| compound | symmetry | case | theory | result |
|---|---|---|---|---|
| OsPAs | Pmn21 | at 8 GPa | DFT (PBE) | average volume per atom 16 Å³ per atom |
| AlInO3 | R3c, rhombohedral | ε_[1-100] = +1%, uniaxial | DFT (PBEsol) | E_strain 0.875 meV per atom; uniaxial stress (+ tensile, − compressive) 2.860 GPa |